Simulation summary

Crystal, Space group, Theory, Remark, Energy of mixing from Zr6RuSi2 and Zr6RuIn2 in the P-62m structure [meV/atom]
hexagonal Zr6RuInSi, "P-6, No. 174", WC, doubtful: it includes the strain energy of another functional's geometry, -9.369